Q: What does r2SCAN molecular dynamics give for a primary N recoil in GaN (P6₃mc, no. 186) (WZ, 4 bonds to Ga, 192-atom cell, 0 K, knock-on ≈3° off [112̄0], 38° from head-on with a bonded atom, impact parameter b = 0.2 Å to N 3.2 Å ahead, E_PKA = 15.7 eV, single run)?
A: The distance of the struck atom from its site (at 2.29 fs) is 0.33 Å, the distance of the struck atom from its site (at 3.83 fs) is 0.54 Å, the distance of the struck atom from its site (at 5.4 fs) is 0.74 Å, the distance of the struck atom from its site (at 7.96 fs) is 1.01 Å, the distance of the struck atom from its site (at 12.02 fs) is 1.37 Å and the distance of the struck atom from its site (at 17.34 fs) is 1.79 Å.